Calculated properties

surface step CCCHCHO* + O* → CCCHCO* + OH* on the (100) face of rhodium
functional: optB88-vdW//rev-vdW-DF2
remark: the same calculation in rev-vdW-DF2 missed its lab check
barrier height from the separately adsorbed reactants: 1.49 eV